DFT results

| crystal | system | method | remark | result |
|---|---|---|---|---|
| wurtzite-type AlN with calcium substituted on 8.33% and tantalum on 4.17% of the cation sites | stress-free, Al<sub>42</sub>Ca<sub>4</sub>Ta<sub>2</sub>N<sub>48</sub> SQS supercell, one configuration | DFT-PBEsol | the same calculation in HSE06 missed its lab check | calculated band-gap energy (counting any defect levels) 2.5 eV |
| monoclinic P21/c HfO<sub>2</sub> with 3.12% cation-site Ba doping and 1.56% of O sites vacant for charge compensation | stress-free, Hf<sub>31</sub>BaO<sub>63</sub> SQS supercell, one configuration | hybrid DFT (HSE06) | not checked against measurements | calculated band-gap energy (counting any defect levels) 5.7 eV |
| m-ZrO<sub>2</sub> (P21/c) | polar-phase (011) in-plane lattice, ε<sub>∥</sub> = -2%, this phase in its lowest-energy epitaxial orientation | DFT (r2SCAN) | not checked against measurements | calculated band-gap energy 4.5 eV |
| SrHfO<sub>3</sub> perovskite (2 La_Sr + 1 Sr vacancy per 8 f.u.) | Pm-symmetry configuration, lowest in energy of those found, stress σ = 0 | HSE06 on r2SCAN+rVV10 geometries | not checked against measurements | calculated band-gap energy 5.9 eV |
| polar Pca2₁ phase of HfO<sub>2</sub> with 12.5 cat.% Lu and compensating vacancies on 3.12% of O sites | stress-free, Hf<sub>28</sub>Lu<sub>4</sub>O<sub>62</sub> SQS supercell, one configuration | HSE06 on r2SCAN+rVV10 geometries | not checked against measurements | calculated band-gap energy (counting any defect levels) 5.4 eV |
| antipolar orthorhombic Pbca Hf<sub>0.25</sub>Zr<sub>0.75</sub>O<sub>2</sub> with an uncompensated oxygen-vacancy concentration of 3.12% of O sites | stress-free, Zr<sub>24</sub>Hf<sub>8</sub>O<sub>62</sub> SQS supercell, one configuration | DFT (LDA) | not checked against measurements | calculated band-gap energy (counting any defect levels) 1.3 eV |
| a (111) superlattice of perovskite SrTiO3 and SrHfO3 | 1 and 3 cation planes in turn, stress-free, space group P21/c | DD-PBE0 on r2SCAN+rVV10 geometries | not checked against measurements | calculated band-gap energy 5.1 eV |
| anatase cell of 16 TiO<sub>2</sub> units with nitrogen replacing 1 of the oxygen atoms and 1 H in the interstices | Pm-symmetry configuration, lowest in energy of those found, stress σ = 0 | HSE06 on r2SCAN+rVV10 geometries | not checked against measurements | calculated band-gap energy 3.4 eV |